Computed values

DFT (r2SCAN) run on YMg₂Al₆ (space group P6/mmm) finished: dNN(Al–Al) = 2.60 angstrom, NN Mg–Al separation = 3.08 angstrom, NN Y–Al separation = 3.12 angstrom
DFT (r2SCAN) run on Sc₂Ni₅B₄ (space group C2) finished: formation enthalpy = -0.5 eV per atom
DFT (r2SCAN) run on Ba₄MgSi₂N₆ (space group Fddd) finished: energy spacing of the two uppermost valence bands = 0.00 eV
DFT (r2SCAN) run on La₅Sc₃ (space group Cmmm) finished: elastic modulus c11 = 40.0 GPa, elastic modulus c12 = 27.6 GPa, elastic modulus c13 = 29.2 GPa, elastic modulus c22 = 47.6 GPa, elastic modulus c23 = 17.2 GPa, elastic modulus c33 = 50.7 GPa
r2SCAN shifted to the HSE06 gap run on Li₂CdIrF₈ (space group Cmmm) finished: refractive index along the a axis at 589 nm = 1.56, refractive index nb at 589 nm = 1.66, refractive index along the c axis at 589 nm = 1.61
r2SCAN+rVV10 run on CdZn₃Se₄ (space group P4̄m2) finished: conduction-band density-of-states effective mass = 0.12 m_0, effective conduction band density of states (300 K) = 1e+18 cm^-3, energy offset of the second conduction band from the first = 1.62 eV, valence-band hole effective mass = 0.67 m_0, DOS effective mass m*_DOS (holes) = 1.4 m_0, 300 K effective density of valence-band states NV = 4.1e+19 cm^-3
DFT (r2SCAN) run on Ba₂NiPt₄Sb₃ (space group P4̄m2) finished: Ba 5p orbital occupancy per atom = 6.0, centroid of the occupied Ba 5p PDOS (EF = 0) = -13.35 eV, Ni 3d orbital occupancy per atom = 8.8, centroid of the occupied Ni 3d PDOS (EF = 0) = -1.90 eV, Pt 5d orbital occupancy per atom = 9.2, centroid of the occupied Pt 5d PDOS (EF = 0) = -3.33 eV
DFT (r2SCAN) run on ZrPtSi (space group Pnma) finished: electronic density of states N(EF) with SO coupling = 0.09 per eV per atom, cohesive energy including spin-orbit coupling = 6.35 eV per atom
DFT (r2SCAN) run on Zr₄Zn₃ (space group P6/mmm) finished: elastic modulus c11 = 170 GPa, elastic modulus c12 = 78.6 GPa, elastic modulus c13 = 61.9 GPa, elastic modulus c33 = 183 GPa, elastic modulus c44 = 55.0 GPa
DFT (r2SCAN) run on MgRu2As2 (space group I4/mmm) finished: formation enthalpy = -0.3 eV per atom
r2SCAN+rVV10 run on Ag3Sn4Te8 (space group C2/m) finished: density of states at the Fermi level = 0.39 per eV per atom
r2SCAN+rVV10 run on CsZrPS₅ (space group P1̄) finished: average Bader volume of Cs = 37.0 Å³, average Bader volume of Zr = 12.7 Å³, average Bader volume of P = 10.0 Å³, average Bader volume of S = 32.2 Å³
DFT (r2SCAN) run on LaAg2Zn3 (space group Cmcm) finished: La 5d orbital occupancy per atom = 2.6, centroid of the occupied La 5d PDOS (EF = 0) = -1.97 eV, La 4f orbital occupancy per atom = 0.2, centroid of the occupied La 4f PDOS (EF = 0) = -1.31 eV, Ag 4d orbital occupancy per atom = 9.8, centroid of the occupied Ag 4d PDOS (EF = 0) = -5.21 eV
DFT (r2SCAN) run on La₃Ni₂RhSn₃ (space group P6̄2m) finished: Rh 4d orbital occupancy per atom = 8.4, centroid of the occupied Rh 4d PDOS (EF = 0) = -2.31 eV, Sn 5s orbital occupancy per atom = 1.3, centroid of the occupied Sn 5s PDOS (EF = 0) = -7.47 eV, Sn 5p orbital occupancy per atom = 2.8, centroid of the occupied Sn 5p PDOS (EF = 0) = -2.48 eV
DFT (r2SCAN) run on VNi₁₂Si₃ (space group P4/mmm) finished: V/N = 11 Å^3/atom
r2SCAN+U run on Sr₃CoRhO₆ (space group C2/c) finished: elastic modulus c11 = 180 GPa, elastic modulus c12 = 73.2 GPa, elastic modulus c13 = 82.5 GPa, elastic modulus c22 = 206 GPa, elastic modulus c23 = 69.2 GPa, elastic modulus c33 = 214 GPa
r2SCAN+rVV10 run on Cs₄V₂S₇ (space group C2/m) finished: V/N = 33 Å^3/atom
r2SCAN+rVV10 run on Ba₃SeS₂ (space group P3̄m1) finished: modulus of elasticity in shear = 25.5 GPa, Young's modulus E = 64.2 GPa, Poisson's ratio = 0.26, ρ_calc = 4.55 g/cc, bulk modulus (K) = 44.5 GPa, universal anisotropy index A^U = 1.0
DFT (r2SCAN) run on Na₃In₂GaO₆ (space group C2/m) finished: magnitude of e²qQ/h at the Ga site = 6.37 MHz, Ga NQR frequency ν_NQR (highest line) = 3.33 MHz
DFT (r2SCAN) run on FeRu₅Ga₆ (space group Immm) finished: ωp = 3.88 eV, root-mean-square Fermi velocity = 5.14 ×10⁵ m/s, electrical resistivity times electron MFP = 18.1 ×10⁻¹⁶ Ω m², smallest principal plasma frequency = 2.83 eV, largest intraband plasma frequency = 4.74 eV, ρ × λ (best axis) = 13.3 ×10⁻¹⁶ Ω m²
DFT (r2SCAN) run on Ba₂YFeO₅ (space group Cmc2₁) finished: average spin moment per Fe atom including induced moments = 4.84 μB
DFT (r2SCAN) run on CaMgSi2P4 (space group I-4) finished: electron effective mass = 0.63 m_0
DFT (r2SCAN) run on Sc₂Zn₂In (space group P4/mbm) finished: compression modulus = 79 GPa
r2SCAN+U run on Na₆MnO₄ (space group P6₃mc) finished: formation enthalpy = -1.5 eV per atom
DFT (r2SCAN) run on Rh₂HfAl (space group P4/mmm) finished: electronic density of states N(EF) with SO coupling = 0.40 per eV per atom, cohesive energy including spin-orbit coupling = 6.05 eV per atom
hybrid DFT (HSE06) run on GdZn₃As₃ (space group P6₃/mmc) finished: computed energy band gap = 0.6 eV
DFT (r2SCAN) run on BaRh₂Sn₂ (space group Fddd) finished: average Bader charge of Ba = 1.34 e, average Bader charge of Rh = -0.85 e, average Bader charge of Sn = 0.19 e
DFT (r2SCAN) run on wurtzite ZnO (space group P6₃mc) finished: hydrostatic pressure coefficient of the energy gap = 10.0 meV/GPa, computed volume deformation potential of the band gap aV = -1.50 eV, computed hydrostatic deformation potential of the lowest direct gap (dE/d ln V) = -1.50 eV, bulk modulus (K) = 150 GPa; vs experimental value: pressure slope of the gap 23.5 meV/GPa, bulk modulus 139.4 GPa (adiabatic)
DFT (r2SCAN) run on ScCo₂Ga (space group Fm3̄m) finished: lightness in the CIE L*a*b* color space = 76, CIE 1976 a* coordinate = -3, CIE 1976 b* coordinate = 3, C*ab = 4
r2SCAN+rVV10 run on C₈H₁₀N₄O₂ (space group P2₁/c) finished: N 2p orbital occupancy per atom = 3.7, DOS-weighted average of E − E_VBM over occupied N 2p states = -5.01 eV
DFT (r2SCAN) run on ZnIn₂S₄ (space group I4̄2m) finished: compression modulus = 39 GPa
r2SCAN+rVV10 run on C9H10ClN3O (space group P-1) finished: computed energy band gap = 3.2 eV